Simulation summary

[band alignment (HSE06, as a correction to r2SCAN+U)] rhombohedral Ra3Mo2O9 (R-3m, #166), (0001) surface plane (remark: about 1.6 eV more on a face of like energy; the crystal distorts in a learned potential): hole barrier height Φh from GaAs (HSE06) = 0.02 eV
[band alignment (HSE06, as a correction to r2SCAN+U)] monoclinic CaLaNiTaO6 (Pc, #7), (010) surface plane, against: GaAs (remark: about 0.4 eV more on a face of like energy): hole barrier height Φh from GaAs (HSE06) = 1.77 eV